Calculations on monoclinic ordered In0.5Ga1.5SbBi [C2, No. 5] with DFT-LDA yield a mean density of states in a window of roughly ±0.4 eV centred on E_F of 0.084 states/eV per atom.

Calculations on InAl3P2As2 [R3m] with GGA-PBEsol yield a mean atomic volume of 22.8 Å^3/atom.